Simulation summary

Compound & Symmetry & Method & Volume per atom [Å³ per atom] \\
\hline
Li$_{2}$CdSiSeTe$_{3}$ & Cm, #8 & SevenNet-l3i5 (machine-learned potential) & 29.2 \\